Computed values

formula	symmetry	method	reciprocal of the direction-averaged inverse hole effective mass [m_0]
YSbO4	P2_1/c, #14	mTASK	2.574
Ag3AuSe2	R-3m	DFT-PBEsol	0.546